First-principles data

formula  symmetry  theory  result
C6H5IN2  P-1  r²SCAN+D3(BJ)  G_Hill 3.84 GPa; aggregate Young's modulus Y (VRH) 9.80 GPa; Poisson's ratio from the Hill-averaged bulk and shear moduli 0.275
tetragonal As2Pt4Sb2Zr3  I-42m  PBEsol  volume 22 A^3/atom